Calculated properties

[PBE0-D3(BJ)/SMD//B3LYP-D4 with 12 explicit outer waters] acid ionization [WO₂(C₂H₄O₂)₂(OH)₂](aq) ⇌ H⁺(aq) + [WO₂(C₂H₃O₂)₂(OH)(H₂O)]⁻(aq), ligand, in any protonation state: acetate (remark: the same calculation in ωB97M-V/SMD missed its lab check; the method's mean absolute error on like measurements is 2.2 log units): pKa at 25 °C = -0.9
[r²SCAN ΔSCF on HSE06 geometries] all-amorphous Al₂O₃-on-InGaZnO₄ stack, added F atom (bonded to 2 Al at 1.83 to 1.98 Å with an angle of 134°; 0.1 Å into the amorphous Al2O3 from the interface) at an O vacancy with added 2 F (charge 0; 0.5 Å into the amorphous Al2O3 from the interface) in a stack (remark: atoms' shifts narrowly missed their lab check; one small model of the interface; includes a wider rearrangement of the stack; atoms move off their sites): core-level F 1s binding energy (on a scale that puts the mean O 1s line of the amorphous Al2O3 at 531 eV, calibrated to one measured line of each element) = 685.93 eV
[DD-RSH-CAM] hexagonal La2O3 (P-3m1), Fe on La's site (remark: less sure for a partly filled d or f shell; r2SCAN misplaces the host's 4f levels; the host's gap may be too wide; this method missed its lab check): transition level above valence band (+3/+2) = 1.54 eV, transition level below conduction band (+3/+2) = 4.69 eV, transition level above valence band (+2/0) = 1.70 eV, transition level below conduction band (+2/0) = 4.53 eV, transition level above valence band (0/-1) = 4.16 eV, transition level below conduction band (0/-1) = 2.07 eV
[r²SCAN ΔSCF on r²SCAN+rVV10 geometries] α-cristobalite SiO₂(101) slab with single (Q3) silanols at a coverage of 4.9 nm⁻², C atom (in C4H9O2Sb; bonded to 2 H, O and C) of the adsorbed product of the step O-Sb(OEt)2* + H → O-Sb(OEt)(OCHMe)* + H2 (earlier: Sb(OEt)3 binds at O-H and loses OEt as EtOH), adsorbate coverage of 0.61 per nm² (remark: not checked against measurements; the product may have lower forms; less sure, as electrons probably drifted into a level that the hole pulls down): core-level C 1s binding-energy shift (relative to C bonded to 2 H, O and C in gaseous Sb(OEt)3) = 0.19 eV, final-state (screening) part of the C 1s shift (relative to C bonded to 2 H, O and C in gaseous Sb(OEt)3) = -0.50 eV
[rev-vdW-DF2//r²SCAN+rVV10] WCl₅/Si(111):CH₃, with each top-layer Si bonded to a single CH₃, coverage 0.87 × 10¹⁴ cm⁻², molecular state (remark: not checked against measurements; the gap nearly closes, so it's sensitive to the cell and method): adsorption energy (negative if bound) = -0.54 eV
[r²SCAN] gallium dangling bond back-bonded to three nitrogen atoms near the interface of SiO₂ on polar GaN faces, 0.7 Å into the GaN from interface 1, the Ga face, (0001), of GaN against SiO2, total charge 0, reaction: among the atoms of Ga-H + NH3, a step that breaks Ga-H and N-H and forms Ga-N and H-H (remark: one path at one site in one model; not checked against measurements): reaction energy (final less initial state) = 1.22 eV
[binary-encounter-Bethe (BEB) theory on G0W0 levels//ωB97X-D3(BJ)] gaseous SiF2Br, name: bromodifluorosilyl radical (remark: not checked against measurements): electron-impact ionization rate coefficient (Maxwellian electrons, kT = 2 eV) = 1.6e-16 m³/s, electron-impact ionization rate coefficient (Maxwellian electrons, kT = 3 eV) = 1.4e-15 m³/s, electron-impact ionization rate coefficient (Maxwellian electrons, kT = 5 eV) = 1e-14 m³/s, electron-impact ionization rate coefficient (Maxwellian electrons, kT = 10 eV) = 5.5e-14 m³/s
[r²SCAN ΔSCF on HSE06 geometries] Al₂O₃/In₀.₅Ga₀.₅As(001) with the substrate ending in a cation plane, O atom (bonded to 1 Al at 1.80 Å, 1 Ga at 2.00 Å and 1 In at 2.14 Å; 5.0 Å from the defect's centre; 0.1 Å into the amorphous Al2O3 from the interface) at an O vacancy (charge 0; at the interface) in a stack (remark: atoms' shifts narrowly missed their lab check; one small model of the interface; the alloy is an ordered stand-in; includes a wider rearrangement of the stack; its carriers may lie in a trap of the stack's own; atoms move off their sites): core-level O 1s binding-energy shift (relative to the mean line inside the amorphous Al2O3 without the defect) = -0.77 eV
[r²SCAN ΔSCF] beta-Ga2O3 (C2/m), Be on Ga's site next to C on O's site, charge +3, on the Ga site with 6 O at 1.94 to 2.07 Å and the O site with 4 Ga at 1.87 to 2.07 Å, atom: Be with 4 O at 1.56 to 1.82 Å and 2 Ga at 2.53 Å, part of the defect (remark: such values missed their lab check, which had only other elements; functionals differ on Be's initial-state shifts): initial-state part of the Be 1s shift (relative to Be on Ga's site at charge -1) = 2.21 eV, final-state (screening) part of the Be 1s shift (relative to Be on Ga's site at charge -1) = -0.06 eV
[r²SCAN+rVV10//rev-vdW-DF2] the reaction NH3* → NH2* + H* on Ru(0001) precovered with 3.9 C2H5 per nm², 1.02 nm² cell (remark: not checked against measurements): reaction energy (each species adsorbed separately) = -0.32 eV
[PBE0-D3(BJ)/SMD//B3LYP-D4 with no outer waters] aqueous conversion of [Sr(C2H4NO2)(OH)(H2O)6] (distorted dodecahedral, singlet, ligand bound by 1 carboxyl O) to [Sr(C2H4NO2)(OH)(H2O)4] (capped octahedral, singlet, ligand bound by 1 amine N and 1 carboxyl O), balanced by liquid water; ligand, in any protonation state: glycinate (remark: not checked against measurements): standard Gibbs energy change at 25 °C = -2.4 kJ/mol
[r²SCAN] GaP (F4̄3m), primary knock-on phosphorus atom, PKA bonded to 4 Ga, 144-atom supercell, T = 0 K, recoil about 3° off [111] and 68° from the direction to a bonded neighbor, impact parameter 2.0 Å with the Ga atom 4.0 Å ahead, single trajectory at a PKA energy of 11.9 eV (remark: not checked against measurements): energy stored in the relaxed damage = 3.68 eV
[r²SCAN+rVV10] clean GaAs(110), etch step (*As)2(*AsF)GaF → the surface without it + GaF(g) (GaF leaving; once the site has reacted with 1 F2), 1.35 nm² surface cell (remark: not checked against measurements; a spin crossing wasn't calculated; it's only for a move to another site; the saddle may be that of another motion): overall barrier (largest rise from any state to a later one, desorption included) = 2.60 eV
[PBE0-D3(BJ)/SMD//B3LYP-D4] the aqueous oxidation of the Ge-Ge bond of GeH(OH)2-GeH3 (a cluster model of germanium) by H2O2 with HCl, 3 further explicit waters, etchant at 1 mol/L, its parts already together, multistep oxidation (remark: this method missed its lab check; B3LYP-D4 and ωB97M-V disagree, so the saddle may be misplaced; ωB97M-V's barriers for Ge and SiGe are far above those from measured etch rates): Gibbs energy barrier at 25 °C (largest rise from the reactants or any minimum reached first) = 116.0 kJ/mol, log10 of the Eyring rate per bond in s⁻¹ (25 °C, 1 mol/L of preassociated etchant) = -7.5
[G0W0@ωB97X-D3(BJ)//ωB97X-D3(BJ)] gaseous AlH2(NEtMe2), name: (ethyldimethylamine)dihydridoaluminium (remark: not checked against measurements): binding energy of occupied level 19 (counted from the highest, with levels of like energy grouped) = 22.2 eV, binding energy of occupied level 20 (counted from the highest, with levels of like energy grouped) = 23.9 eV, binding energy of occupied level 21 (counted from the highest, with levels of like energy grouped) = 25.0 eV, binding energy of occupied level 22 (counted from the highest, with levels of like energy grouped) = 29.8 eV
[r²SCAN-D4/SMD//B3LYP-D4] the aqueous cleavage of the Si-O bond of Si(OH)2F-OSiH3 (a cluster model of SiO2) by F⁻, 6 further explicit waters, etchant at 1 mol/L, associative path (remark: this method missed its lab check; the change with temperature is unreliable): log10 of the Eyring rate per bond in s⁻¹ (80 °C, 1 mol/L of etchant) = 4.7
[r²SCAN] B1 MgO, Ga(Mg)–Al(Mg) pair, q = 0: Bader charge of O (mean over 2 atoms 1.5 Å from the defect's centre) = -1.66 e, Bader charge of O (mean over 2 atoms 2.5 Å from the defect's centre) = -1.69 e, Bader charge of O (mean over 2 atoms 2.7 Å from the defect's centre) = -1.63 e, Bader charge of O (mean over 2 atoms 3.3 Å from the defect's centre) = -1.69 e, Bader charge of O (mean over 2 atoms 3.5 Å from the defect's centre) = -1.63 e, Bader charge of Mg (mean over 3 atoms 3.9 Å from the defect's centre) = 1.68 e
[r²SCAN with half a core hole] amorphous Ga-Zn mixed oxide with a molar Ga-to-Zn ratio of 1:5, O atom (neighbours Ga at 1.81 Å (which has 4 O), Zn at 1.96 Å (4 O), Zn at 2.08 Å (5 O)), defect-free melt-quenched model 6, after rearrangement to a lower-energy configuration, 1 eV broadening, energies calibrated against the measured peak of ZnO (remark: not checked against measurements; a learned potential made the glass): peak cross-section of the O K-edge absorption (1st of 2 peaks) = 1.20 Mb, peak cross-section of the O K-edge absorption (2nd of 2 peaks) = 0.63 Mb
[HSE06 on r²SCAN+rVV10 geometries] P21/c monoclinic phase of Hf₀.₅Zr₀.₅O₂ with Mg dopants at 6.25% of cation sites and charge-neutralizing O vacancies at 3.12% of sites, Hf₁₅Zr₁₅Mg₂O₆₂ SQS supercell, one configuration, matched to the polar phase's (111) plane at -2% biaxial strain, own lowest-energy orientation (remark: not checked against measurements; the monoclinic phase is strongly distorted): energy relative to the polar Pca21 film = -23.7 meV per formula unit
[PBEsol ΔSCF on r²SCAN+rVV10 geometries] bare Cu(111), C atom (in C10H14CuO4; bonded to H and 2 C, and to Cu of the surface) of the adsorbed product of the step Cu(acac)2 → Cu(acac)* + acac*, coverage 1.14 per nm² (remark: its lab check passed, but had no case like this; the product may have lower forms): core-level C 1s binding energy (from the Fermi level, calibrated to one measured line) = 283.90 eV
[HSE06-D3(BJ)//r²SCAN+rVV10 with a CCSD(T) cluster correction] β-Si3N4(0001) with 6.0 NH2 and 6.0 NH per nm², reaction N-H* + GeF4 → N-GeF3* + HF (first ligand exchange), 1.50 nm² cell (remark: not checked against measurements): adsorption energy before reaction (negative if bound) = -1.33 eV, reaction energy (from the separated reactants to the separated products) = -0.48 eV, reaction energy (from the separated reactants to the adsorbed products, before desorption) = -0.62 eV, desorption energy of the gaseous product = 0.14 eV
[ωB97M-V//ωB97X-D3(BJ)] the gas-phase dissociation SiCpH2⁻ → SiH2 + Cp⁻ (remark: not checked against measurements): dissociation energy at 0 K = 1.79 eV
[RPBE//rev-vdW-DF2] Ir(Me-amd)(CO)2 adsorbed on Ir(111) precovered with 6.2 CN per nm², 1.61 nm² cell, Me-amd: N,N'-dimethylacetamidinate (remark: the same calculation in rev-vdW-DF2 missed its lab check on clean surfaces; the layer rearranges into a higher form than its reference, and a lower one may exist; the search may have missed a lower arrangement of the layer; it binds differently on the clean surface): change in adsorption energy from the clean surface (positive if weaker) = -1.55 eV
[r²SCAN molecular dynamics] initially bare Mo(100), then modified (added F: 15.2 per nm²), recoil ejection of MoF3 from the surface, kick along the outward normal to the group MoF3 as a whole with ligands that it shared with its neighbours, which has 9 Mo-Mo and 3 F-Mo bonds to the surface and whose Mo lies 1.35 Å below the highest atom, 0.79 nm² cell at 0 K (remark: not checked against measurements): outward kinetic energy left to the MoF3 once it has escaped (estimated after a recoil of 12.21 eV) = 5.70 eV
[r²SCAN on HSE06 geometries] zinc-blende SiGe (F-43m), P on Ge's site next to Sb on Si's site, an ordered alloy, charge +1, spin 1/2, about C3v symmetry, nucleus: Si with 4 Ge at 2.39 to 2.40 Å, 9.64 Å from the atom with the most spin, mean of 3 alike: net spin on the atom (in its Voronoi cell) = 0.006 electrons
[r²SCAN] a-InGaZnO (In:Ga:Zn = 1:4:1), Ga atom (bonded to 5 O; 2.41 Å from the defect) at interstitial H (charge -1; as a hydroxyl; nearest metals Ga at 2.4 Å, Ga at 2.6 Å, Zn at 2.7 Å, Ga at 2.8 Å and In at 3.0 Å) (remark: not checked against measurements; a learned potential made the glass; it may ionize in a larger cell; metals trap two of the electrons, and in HSE06 such forms are almost never as stable as charge +1; without the cell's charged background, about 0.2 eV higher per unit of positive charge; with the core hole its sign may differ): initial-state Ga 1s binding-energy shift (relative to its element's mean in the defect-free film) = 0.11 eV, initial-state Ga 1s binding-energy shift (relative to the same atom without the defect) = -0.01 eV
[PBEsol + Kubo-Greenwood] NiAl (Pm3̄m), randomly distributed Ta_Al substitutional defects, defect site fraction 2.8/100 overall, 6% on Al sites, FM initial guess, static ions, mean over x, y and z: residual resistivity of one spin channel alone (spin parallel to the starting moments) = 61 μΩ cm, residual resistivity of one spin channel alone (spin antiparallel to the starting moments) = 61 μΩ cm
[TASK on r²SCAN geometries] BP (F-43m) with C on 6.25% of the B sites (2.7×10²¹ cm⁻³), periodic array of neutral dopants, at the undoped r2SCAN lattice, no spin-orbit coupling (remark: the same calculation in HSE06 missed its lab check): computed change in the band gap (undoped host with as many electrons in jellium) = -0.038 eV, optical effective mass (undoped host with as many electrons in jellium) = 0.416 m_e, unscreened plasma energy (undoped host with as many electrons in jellium) = 2.98 eV
[r²SCAN+rVV10] InGaZnO₄ (amorphous), reaction In-O + HBr → In-Br + H-O of one molecule with one In-O bond, one 2.2-Å bond chosen as typical, the In under attack bonded to 5 O, the departing O to 2 Zn and 2 In at 103°, 104° and 105° to that bond, before the molecule approaches (remark: a learned potential made the glass): Bader charge of the attacked In = 1.90 e, Bader charge of the leaving O = -1.26 e
[PBEsol on r²SCAN geometries] Nb₂N (P3̄1m), La diffusion by exchange with a vacancy, on the Nb sublattice, in a pair with one Nb vacancy (remark: the same calculation in r2SCAN missed its lab check): activation energy of diffusion at a fixed vacancy concentration = 2.83 eV
[r²SCAN molecular dynamics] monolayer MoS₂ with O substituting for S at 8.6 per nm², recoil ejection of MoO from the surface, one trajectory at a recoil energy of 18.8 eV, collective outward-normal kick to MoO including bridging ligands, 3 Mo-S, 2 Mo-O and 2 O-Mo surface bonds, Mo 1.63 Å below the highest atom, 1.40 nm² cell, 0 K: gain in potential energy (at 9.37 fs) = 2.75 eV, gain in potential energy (at 19.89 fs) = 5.23 eV, gain in potential energy (at 30.86 fs) = 6.06 eV, gain in potential energy (at 42.6 fs) = 6.65 eV, gain in potential energy (at 55.1 fs) = 8.54 eV, gain in potential energy (at 68.93 fs) = 10.25 eV
[HSE] wurtzite ZnO (P6₃mc), In(Zn)–Cu(Zn) pair, charge +1, spin 1/2, about C1 symmetry, nucleus: O with 1 Cu at 1.91 Å and 3 Zn at 1.96 to 1.99 Å, 1.91 Å from the atom with the most spin: net p spin on the atom (in its PAW sphere) = 0.042 electrons